compound	symmetry	system	method	remark	result	expt.
scandium tantalate	P-4m2	-	SevenNet-l3i5+D3(BJ) (machine-learned potential)	without LO-TO splitting	highest zone-center phonon frequency 687 cm-1	-
Ga$_{2}$PAs	Pmn2$_{1}$	biaxially strained by -1% in the (001) plane	HSE06@PBE	-	calculated band gap 1.95 eV	unstrained GaP0.5As0.5 (alloy, F-43m): band gap 2.05 eV